Computed values

1. monoclinic HfO2 (P21/c), S on O's site, on the O site with 3 Hf neighbours at a mean 2.08 Å, net spin 1 μB at charge +1 and 0 μB at charge 0: DD-r2SCAN (remark: it has rearranged away from the named sites; one charge is never the lowest (negative U); such values missed their lab check) relaxation energy (charge +1, from the geometry of charge 0) 1.08 eV, Huang Rhys factor (charge +1, from the geometry of charge 0) 30, effective phonon energy (charge +1, along the +1/0 configuration coordinate) 30 meV, relaxation energy (charge 0, from the geometry of charge +1) 1.50 eV, Huang Rhys factor (charge 0, from the geometry of charge +1) 39, effective phonon energy (charge 0, along the +1/0 configuration coordinate) 34 meV
2. atomic O adsorbed on Ru(0001), with a full layer of H in fcc hollows, coverage 0.99 per nm²: RPBE (remark: not checked against measurements; at best metastable, as a reacted form is lower in r2SCAN+rVV10; a bond of the surface opens) adsorption energy (negative if bound) -3.49 eV, adsorption energy (against half a free O2 molecule) -0.59 eV
3. gaseous PBr3: PBE0-D3(BJ) dipole moment 0.32 D, HOMO energy -7.86 eV, calculated HOMO-LUMO gap 5.73 eV, zero-point energy 9.5 kJ/mol, standard entropy at 298 K 346 J/(mol K), harmonic wavenumber of the strongest infrared band 403 cm-1
4. V_Sn in free-standing monolayer SnSe (puckered): dielectric-dependent range-separated hybrid r2SCAN (remark: such values missed their lab check) transition level above valence band (0/-2) 0.88 eV, transition level below conduction band (0/-2) 1.31 eV, transition level relative to the vacuum level (0/-2) -4.20 eV
5. In2O3 (Ia-3) with Sn on 1.56% of the In sites (4.8×10²⁰ cm⁻³), periodic array of neutral dopants, site beside 6 O, at the undoped r2SCAN lattice, site symmetry -3: r2SCAN (remark: the same calculation in HSE06 missed its lab check; another form is close in energy, and other methods may prefer it) change from spin-orbit coupling in the optical effective mass (undoped host with as many electrons in rigid bands) 0.0 %
6. pristine Mo(110), C atom (in C10H9ClHf; bonded to H, 2 C and Hf, and to Mo of the surface; one of 2 alike) of reacted HfCp2Cl2 (split into C10H9ClHf (on Mo), H (on Mo) and Cl (on Mo)), coverage = 0.89/nm2: r2SCAN ΔSCF on r2SCAN+rVV10 geometries (remark: not checked against measurements; other products may be lower) core-level C 1s binding-energy shift (relative to C bonded to H, 2 C and Hf in gaseous HfCp2Cl2, after adding the adsorbate-free surface's work function) -1.52 eV, initial-state part of the C 1s shift (relative to C bonded to H, 2 C and Hf in gaseous HfCp2Cl2, after adding the adsorbate-free surface's work function) 1.17 eV, final-state (screening) part of the C 1s shift (relative to C bonded to H, 2 C and Hf in gaseous HfCp2Cl2, after adding the adsorbate-free surface's work function) -2.69 eV
7. monoclinic P21/c Hf<sub>0.5</sub>Zr<sub>0.5</sub>O<sub>2</sub> co-doped with Al (6.25%) and Ta (6.25%) on the cation sublattice, epitaxially strained to the (001) plane of the polar phase at +2% biaxial strain, in its own lowest-energy orientation, single Hf<sub>14</sub>Zr<sub>14</sub>Al<sub>2</sub>Ta<sub>2</sub>O<sub>64</sub> SQS: LDA (remark: not checked against measurements) mean static permittivity (at fixed strain) 18.8, static permittivity normal to the film (at fixed strain, with its long axis in the film's plane and its twofold axis in the film's plane) 21.2, mean optical permittivity 5.10, lowest principal static permittivity (at fixed strain) 15.9, middle principal static permittivity (at fixed strain) 19.2, highest principal static permittivity (at fixed strain) 21.3
8. amorphous indium gallium zinc oxide with an atomic ratio of In:Ga:Zn = 5:1:6, O atom (of a hydroxyl; neighbours In at 2.13 Å (which has 5 O), In at 2.21 Å (5 O), In at 2.47 Å (6 O); H at 1.006 Å; 1.01 Å from the defect) at an O vacancy holding two H (charge +2; as one H on metal and a hydroxyl; the missing O was bonded to 3 In; nearest metals In at 2.0 Å, In at 2.3 Å, In at 2.6 Å, In at 2.9 Å and In at 3.3 Å): LAK ΔSCF on r2SCAN geometries (remark: a learned potential made the glass; without the cell's charged background, about 0.2 eV higher per unit of positive charge) core-level O 1s binding-energy shift (relative to its element's mean in the defect-free film) 1.86 eV
9. an isolated pair of neutral Rb and Ir atoms, lowest electronic state found, relative to the separate atoms: scalar-relativistic CCSD(T) (remark: not checked against measurements) interaction energy (0.5 Å apart) 3330.2 eV, interaction energy (0.6 Å apart) 1760.8 eV, interaction energy (0.7 Å apart) 1011.2 eV, interaction energy (0.8 Å apart) 609.8 eV, interaction energy (0.9 Å apart) 373.2 eV, interaction energy (1 Å apart) 230.0 eV
10. gas-phase dissociation Ir(Me-amd)(C2H4)⁻ → Ir(C2H4)⁻ + Me-amd, Me-amd: N,N'-dimethylacetamidinato: ωB97M-V//ωB97X-D3(BJ) (remark: not checked against measurements; a ground state's spin is unsure; spin-contaminated) dissociation energy at 0 K 4.08 eV
11. magnesia, V<sub>O</sub>-V<sub>Mg</sub> complex, most favourable atomic arrangement for each defect charge: DD-r2SCAN (remark: not checked against measurements) relaxation volume (charge 0) 3.8 Å³, slope of the formation energy with tensile biaxial strain in the (001) plane (charge 0, minimum over orientations) -122 meV/%, slope of the formation energy with tensile biaxial strain in the (001) plane (charge 0, maximum over orientations) -30 meV/%, slope of the formation energy with tensile strain under uniaxial stress along [110] (charge 0, minimum over orientations) -57 meV/%, slope of the formation energy with tensile strain under uniaxial stress along [110] (charge 0, maximum over orientations) -14 meV/%
12. hydroxylated monoclinic ZrO2(-111), with 4.5 bridging OH per nm², reaction OH* + EtSH → SEt* + H2O (surface group's replacement), 1.33 nm² cell: r2SCAN+rVV10 (remark: not checked against measurements; the product isn't quite the equation's) reaction energy (from the separated reactants to the separated products) -0.20 eV, reaction energy (from the separated reactants to the adsorbed products, before desorption) -1.29 eV, desorption energy of the gaseous product 1.09 eV
13. a single Co adatom on α-cristobalite SiO2(101) with 4.9 Si-CH3 per nm², unreacted with the surface: HSE06+D3(BJ)//r2SCAN+rVV10 (remark: the same calculation in r2SCAN+rVV10 missed its lab check; rests on an intact structure that is metastable against reacting with the surface; the program warned about an electronic state) binding energy against the free atom (positive if bound) 0.26 eV
14. addition reaction RuO<sub>4</sub> + NH<sub>3</sub> → RuO<sub>2</sub>(NH<sub>2</sub>O)(OH) in the gas phase: CCSD(T)//ωB97X-D3(BJ) (remark: not checked against measurements; a large T1 diagnostic; part of the path wasn't followed, so the barrier may be higher; its basis overbinds saddles with such heavy atoms, so the barrier is probably too low) activation enthalpy at 298 K (from separated reactants, singlet path) 97.2 kJ/mol
15. (Al, Sb) co-doped anatase TiO<sub>2</sub> (4 Al_Ti + 4 Sb_Ti in 8 f.u.), minimum-energy configuration among those examined, no residual stress, sp. gr. P2/c: r2SCAN+rVV10 (remark: not checked against measurements) mean bond length of Al 1.906 Å, effective coordination number of Al 5.9, mean bond length of Sb 1.975 Å, effective coordination number of Sb 5.9
16. tungstenite (tungsten disulphide) (P6<sub>3</sub>/mmc), point defect H<sub>i</sub>, 2H polytype, at the measured lattice, charge -1, Cs symmetry, local vibrational mode: the 3rd highest of 4, a bend or wag of H across its bond to S: PBEsol harmonic wavenumber 641 cm-1
17. silicon (Fd-3m), Si recoil, T = 0 K, 144 atoms, CN = 4 (Si), initial velocity along [1 0.47 0.85], 16° off the PKA→bonded neighbor vector, impact parameter b = 0.7 Å to Si 2.3 Å ahead: r2SCAN molecular dynamics (remark: not checked against measurements; may be too low, as the damage wasn't relaxed; from the kinematics of one head-on collision with a free atom) minimum H ion energy to give the threshold recoil (for any lasting damage) 102 eV, minimum He ion energy to give the threshold recoil (for any lasting damage) 31.4 eV, minimum B ion energy to give the threshold recoil (for any lasting damage) 17.1 eV, minimum F ion energy to give the threshold recoil (for any lasting damage) 14.2 eV, minimum Ar ion energy to give the threshold recoil (for any lasting damage) 14.1 eV, minimum As ion energy to give the threshold recoil (for any lasting damage) 17.3 eV
18. Cu at the Rh Σ11 (113) symmetric tilt GB with [1-10] tilt axis (fcc), solute at the Rh site with the most free volume, 1 atom per 0.84 nm²: r2SCAN (remark: this method missed its lab check) segregation energy from a substitutional site in bulk Rh (negative if bound) -0.09 eV
19. α-aluminium oxide (R-3c), V<sub>O</sub>-C<sub>Al</sub> complex, charge state +3, C1 symmetry: HSE06 at r2SCAN's lattice mean distance from C to 3 O neighbours (for the defect's C) 1.286 Å
20. appearance of Cl⁺ from gaseous AsCl<sub>2</sub>Br under electron impact (co-products: AsClBr + 2 e⁻): B2GP-PLYP-D3(BJ)//ωB97X-D3(BJ) (remark: not checked against measurements) thermochemical threshold energy at 0 K 15.96 eV
21. amorphous InGaZnO<sub>4</sub> with a low mass density of 5.24 g cm⁻³, O atom (bonded to 2 Ga and 1 Zn at 1.87 to 2.02 Å), sample 4, generated by quenching, no defect introduced: HSE06 on r2SCAN geometries (remark: such values missed their lab check; a learned potential made the glass) quadrupole coupling C_Q of ¹⁷O 4.54 MHz
22. gas-phase DEA channel Si(SiCl<sub>3</sub>)Cl + e⁻ → SiCl + SiCl<sub>3</sub>⁻: ωB97M-V//ωB97X-D3(BJ) (remark: not checked against measurements) thermochemical threshold energy at 0 K -0.42 eV
23. amorphous In-Ga-Zn oxide (In:Ga:Zn = 4:2:3), O atom (bonded to 2 In and 1 Ga; 3.27 Å from the defect) at an O vacancy (charge +2; the missing O was bonded to 2 In and 1 Ga; nearest metals In at 2.3 Å, In at 2.3 Å, Ga at 2.4 Å, Zn at 2.6 Å and Zn at 3.4 Å): LAK on r2SCAN geometries (remark: such values missed their lab check; a learned potential made the glass) quadrupole coupling C_Q of ¹⁷O 5.10 MHz
24. gas-phase reaction Si(CH3)3(OCH(CH2N(CH3)2)(CH3)) → CH3N(CH3)CH2C(CH3)O + SiH(CH3)3: transition-state theory on ωB97M-V//PBE0-D3(BJ) with Lindemann falloff (remark: this method missed its lab check on main-group rates) log10 of the rate constant in s⁻¹ (300 °C, in 100 Pa of N2) -13.8
25. splitting of a free ZrCl<sub>3</sub>(OAc) molecule into neutral ZrCl<sub>2</sub>(OAc) and Cl fragments: r2SCAN-D4//ωB97X-D3(BJ) (remark: not checked against measurements) bond dissociation energy at 0 K 4.79 eV
26. SiH2(NEt2)2 adsorbed on TiN(111), with a full layer of NH in the places of the next N, non-dissociative adsorption, θ = 0.68 nm⁻²: r2SCAN+rVV10 (remark: an idealized termination) net Bader charge on the adsorbate -0.01 e, work function change on adsorption 0.32 eV
27. gallium(III) arsenide (F-43m), P substituting for As at an extrinsic stacking fault (ESF) on (111), net charge 0 e: r2SCAN (VASP) Bader charge of P (on the site nearest the fault plane) -0.8 e, shortest P-Ga distance (on the site nearest the fault plane) 2.394 Å, displacement of P off its site (on the site nearest the fault plane) 0.00 Å, Bader charge of P (far from the fault) -0.8 e, shortest P-Ga distance (far from the fault) 2.394 Å, displacement of P off its site (far from the fault) 0.00 Å
28. (0001) face of beta-Si<sub>3</sub>N<sub>4</sub> covered with 6.0 OH and 6.0 NH per nm², ordered monolayer of the aminosilane C16H37NSi (O-H* + R-SiMe2(NMe2) → O-SiMe2R* + HNMe2, R = dodecyl), areal density 2 nm⁻², 1-molecule supercell: r2SCAN+rVV10 on rev-vdW-DF2 geometries (remark: not checked against measurements) reaction energy per molecule (from the uncoated surface and the gas, negative if favourable) -1.65 eV
29. amorphous Si<sub>2</sub>N<sub>2</sub>O surface model with NH<sub>2</sub>, OH and NH groups at respective areal densities of 1.7, 3.4 and 3.4 nm⁻², reaction O-H* + Si2H6 → O-SiH2(SiH3)* + H2, lateral cell area: 1.18 nm²: r2SCAN+rVV10 (remark: not checked against measurements; its edge-sharing tetrahedra may be unusually reactive; one patch of a glass that a learned potential made; the slab has a lower form) reaction energy (from the separated reactants to the adsorbed products) -0.96 eV, reaction energy (from the separated reactants to the separated products) -0.99 eV
30. wurtzite Al0.75Sc0.25N with Gd on 4.17% of the cation sites, stress-free, one quasi-random Al34Sc12Gd2N48 cell: r2SCAN+rVV10 (remark: this method missed its lab check) electromechanical coupling kt² 15.0 %
31. amorphous indium gallium zinc oxide with an atomic ratio of In:Ga:Zn = 1:1:4, O atom (neighbours Zn at 1.96 Å (which has 4 O), Zn at 2.01 Å (4 O), In at 2.10 Å (5 O), In at 2.23 Å (5 O); 2.5 Å from the defect) at interstitial H (charge 0; as H on metal; nearest metals Zn at 1.8 Å, Zn at 2.0 Å, In at 2.4 Å, Zn at 2.6 Å and In at 3.0 Å): LAK on r2SCAN geometries (remark: a learned potential made the glass; the structure isn't a minimum in HSE06; this form is never the stable one in HSE06) net s spin on the atom (in its PAW sphere) 0.003 electrons, net p spin on the atom (in its PAW sphere) 0.057 electrons
32. (10-14) facet of CoCl<sub>2</sub>, reaction CoI2* → Co vacancy + CoI2(g) at a top Co atom (originally bonded to 5 Cl), lateral cell area of 1.49 nm²: rev-vdW-DF2//r2SCAN+rVV10 (remark: not checked against measurements) desorption energy of the etch product 2.17 eV